zinc blende gallium phosphide, O dopant on a P site neighboring a Si dopant on a Ga site, charge -1, spin 1/2, about C1 symmetry, nucleus: P with 4 Ga at 2.35 to 2.57 Å, 5.22 Å from the atom with the most spin by DFT-HSE06 (remark: this charge is never the stable one) => N↑ − N↓ in the atom's Voronoi cell 0.057 electrons, s-orbital spin population in the atom's PAW sphere 0.015 electrons, p contribution to the site's PAW-sphere spin magnetisation 0.012 electrons, atomic d spin population ρ_d (PAW sphere) 0.004 electrons
Ni at the Σ7 (321)[-111] symmetric tilt grain boundary in fcc Rh, substituting for Rh, 1.23 solute atoms per nm² by PBEsol + Landauer transport (remark: the same calculation in r2SCAN missed its lab check on pure metals' clean boundaries; what a magnetic solute adds depends strongly on the functional; the functionals differ on the solute's moment; may not be converged; its magnetic state is unsure) => Δγ_GB (specific resistance change from the clean GB) -0.012 fΩ m², resistance-area product 0.495 fΩ m², mean electron reflectivity 53.2 %, Landauer conductance per unit area 1.074 ×10¹⁵ S/m²
2H-MoTe2:Nb (P63/mmc, [Nb] = 5.4×10²⁰ cm⁻³, 4.17% of Mo sites), neutral dopants periodically arranged in the layered bulk, cell fixed to the undoped r2SCAN+rVV10 one, spin-orbit interaction omitted by LAK on r2SCAN+rVV10 geometries (remark: not checked against measurements) => energy of the conduction valley at K relative to the band edge in the undoped host 0.172 eV, change in the K-point conduction valley energy measured from the band edge due to doping 0.015 eV, depth of the K valence valley below the VBM, undoped host 0.025 eV, doping-induced change in the K valence valley depth beneath the valence band top -0.017 eV
bixbyite indium oxide, Tc dopant on an In site, charge +1, spin 3/2, on the In site with 6 O at a mean 2.18 Å, about S6 symmetry, nucleus: In with 6 O at 2.12 to 2.22 Å, 3.84 Å from the atom with the most spin, mean of 6 alike by DFT-HSE06 (remark: the isotropic part lacks core polarization) => indium-115 isotropic HFC constant 14.8 MHz, axial component of the ¹¹⁵In hyperfine tensor, (A∥ − a_iso)/2 0.70 MHz
an extra La atom in borosilicate glass with four B to 15 Si, charge +1, mean over cells by PBEsol on r2SCAN geometries (remark: not checked against measurements; the glass is a bond-switching model; a lower path may be missing; an electronic state is unsure) => barrier to diffuse 10 Å from its lowest-energy site 2.36 eV
gas-phase formation of SiH2(CH3)2 and Al(CH3)2Cl from SiH2ClCH3 and Al(CH3)3 via ligand exchange by ωB97X-D3(BJ) => entropy change from separated reactants to the transition state on the singlet potential energy surface at 298 K and 1 bar -190.1 J/(mol K), ΔZPVE from the separated reactants to the singlet TS 8.9 kJ/mol
4H-silicon carbide, Be dopant on a Si site neighboring an interstitial O atom, 4H structure, net charge 0, Cs-symmetric geometry by PBEsol at r2SCAN's lattice => Be-O bond distance at the defect in the 96-site cell with one k-point 1.512 Å
dissociation of adsorbed HCHO into adsorbed CH2 and O on Br-precovered Mo(110) (6.2 Br atoms per nm²), in-plane cell area 1.12 nm² by rev-vdW-DF2 (remark: this method missed its lab check on clean surfaces' barriers; any barrier to entering the layer is left out) => transition-state energy referenced to the vapor-phase reactant -1.40 eV